{"formula": "CsCl-type MnPd", "case": "(110)-plane biaxial strain: +2%", "xc": "PBEsol", "remark": "not the ground state; without LO-TO splitting", "top optical phonon [cm-1]": 214}
{"formula": "3R-niobium(IV) sulfide", "sg": "R3m, #160", "case": "(0001) in-plane biaxial strain of +1%, no out-of-plane cell relaxation", "xc": "HSEsol", "density of states within about 0.2 eV of the Fermi level [states/eV per atom]": 0.772, "mean Fermi velocity [10⁵ m/s]": 2.656}
{"formula": "Se2PtS6", "sg": "C2/m", "xc": "r²SCAN+D3(BJ)", "mean distance from Se to its 6 nearest neighbours [Å]": 2.517}
{"formula": "CoCuAl2", "sg": "Fm-3m, #225", "case": "using the IrCuAl2 cell parameters", "xc": "PBEsol", "remark": "doubtful", "net moment [μB/atom]": 0.00}